Simulation summary

formula, system, functional, remark, "Et − Ev (0/-1), 4H-SiC [eV]"
N substituting for C close to the interface of SiO2 with the polar 4H-SiC surfaces, "4H-SiC(0001)/SiO2, Si face, interface 1, 1.5 Å inside the SiC, site coordination 4 Si", TASK, one site in one model; one charge is only metastable; the same calculation in HSE06 missed its lab check, 3.39